Calculated properties

| Compound | System | Functional | IAO charge on Rh [e] | IAO fragment charge averaged over the NH3 ligands [e] | Mean IAO partial charge on the H₂O ligands [e] | net atomic charge of the most positive H from IAO population analysis [e] |
|---|---|---|---|---|---|---|
| [Rh(NH₃)₃(H₂O)₃]3+ in water | singlet octahedral complex | ωB97M-V/SMD//B3LYP-D4 with no outer waters | 1.28 | 0.38 | 0.20 | 0.447 |